Calculated properties

- 4H-SiC (space group P63mc), Mg on Si's site next to P on C's site, on the quasi-cubic site of C and the quasi-cubic site of Si, net spin 1 μB at charge 0 and 0 μB at charge -1: HISS (remark: from an extrapolated curve; such barriers missed their lab check, and real ones can be far lower) classical capture barrier from the configuration-coordinate curves (hole capture at charge -1) 0.28 eV
- Pt(cyclo[C(CH2)CHCHCHCH])(CH3)3 adsorbed on Pt(111): r²SCAN+rVV10//rev-vdW-DF2 (remark: the same calculation in rev-vdW-DF2 missed its lab check; an adsorbate's ring lies on the surface, and has nearly left its metal) formation energy (against Pt(s), CH4(g) and H2(g)) 7.86 eV
- a-Hf2Si2O5N2, reaction Hf-N + H2 → Hf-H + H-N of one molecule with one Hf-N bond, at one 2.05 Å bond picked for a low product, with the attacked Hf bonded to 3 N and 3 O, and the leaving N to 1 Si and 2 Hf at angles of 116° and 130° to the bond, at the transition state: r²SCAN+rVV10 (remark: a learned potential made the glass; the attacked bond doesn't fully break) imaginary wavenumber with the rest of the glass held still 390 cm-1, distance from the attacked Hf to the leaving N 2.15 Å, distance from the attacked Hf to the molecule's attacking H 2.18 Å, distance from the molecule's attacking H to the transferred H 0.88 Å, distance from the leaving N to the transferred H 1.53 Å
- initially bare Rh(100), after adsorbing 27.9 H per nm², removal of one surface atom as Rh(g), 1.15 nm² cell: rev-vdW-DF2//r²SCAN+rVV10 (remark: not checked against measurements; an upper bound; r2SCAN+rVV10's magnetism here may be an artefact) removal energy (at the easiest site found, with any ligands taken from the surface) 7.90 eV
- gas-phase protolysis Sc(acac)3 + HI → Sc(acac)2I + Hacac, Hacac: acetylacetone (enol), acac: acetylacetonate: r²SCAN-D4//ωB97X-D3(BJ) (remark: the same calculation in ωB97M-V missed its lab check on transition metals' reaction enthalpies) reaction enthalpy at 298 K 30.6 kJ/mol
- a-InGaO (In:Ga = 1:2), In atom (neighbours O at 2.09, 2.11, 2.16, 2.18, 2.22 and 2.29 Å; nearest metal Ga at 2.88 Å; 4.66 Å from the defect) at an O vacancy with one H 2.5 Å away (charge 0; as H on metal; the missing O was bonded to 1 In and 3 Ga; the metals nearest to the vacant site are Ga at 1.8 Å, Ga at 2.0 Å, Ga at 2.3 Å, In at 2.6 Å and Ga at 3.2 Å): HSE06 on r²SCAN geometries (remark: a learned potential made the glass; this form is never the stable one in HSE06) net s spin on the atom (in its PAW sphere) 0.002 electrons, net p spin on the atom (in its PAW sphere) 0.001 electrons, net d spin on the atom (in its PAW sphere) 0.000 electrons
- Au_1 on Hf(0001): GGA-PBEsol (remark: the same calculation in r2SCAN+rVV10 missed its lab check on barriers) hopping diffusion barrier in the easiest direction 0.214 eV
- gas-phase dissociative electron attachment e⁻ + Ti(OMe)3(OSiMe3) → Ti(OMe)3 + OSiMe3⁻: PBE0-D3(BJ)//ωB97X-D3(BJ) (remark: not checked against measurements) thermochemical threshold energy at 0 K 1.93 eV